First-principles data

Task: estimate the r²SCAN+U+rVV10 result for Cr8CoMg3F48 [P-1] (remark: the magnetic order is undecided).
Answer: net moment 0.08 μB per atom